DFT results

formula	system	functional	remark	result
the reaction Al(N(CH3)2)3* + Ni(tmeda)Cl2* → Al(N(CH3)2)3Cl* + Ni(tmeda)Cl* on Al-terminated NiAl(100)	tmeda: tetramethylethylenediamine	rev-vdW-DF2	a much lower path may exist	Ni–Cl distance in the transition state, breaking bond 3.68 angstrom; forming Al-Cl bond distance at the TS 2.54 angstrom; ν_imag of the transition state (magnitude, slab frozen) 141 cm-1; net QTAIM charge on the adsorbate in the transition state -2.97 e; zero-point energy correction to the forward activation energy -0.04 eV
reaction NiCl2* + SiCl3* → NiCl* + SiCl4* on Ni/Si-terminated NiSi(010) (axes b < a < c)	-	rev-vdW-DF2	-	Ni–Cl distance in the transition state, breaking bond 3.87 angstrom; forming Cl-Si bond distance at the TS 2.76 angstrom; ν_imag of the transition state (magnitude, slab frozen) 47 cm-1; net QTAIM charge on the adsorbate in the transition state -1.54 e; zero-point energy correction to the forward activation energy -0.01 eV